First-principles data

At the PBEsol ΔSCF on r2SCAN+rVV10 geometries level, a surface Zr atom (bonded to 6 O, and to Cl of the adsorbate; 1.5 Å below the adsorbate-free surface's top heavy atom) beside intact adsorbed AlMe2Cl on hydroxylated (-111) surface of monoclinic ZrO2 with 4.5 bridging OH groups per nm² (coverage 0.75 per nm²) (remark: its lab check passed, but had no case like this; partly dissociated, with a bond stretched by over 18%; a bond of the surface opens; less sure for a transition metal in a compound) shows a core-level Zr 3d5/2 binding-energy shift (relative to the substrate's own line) of 0.13 eV.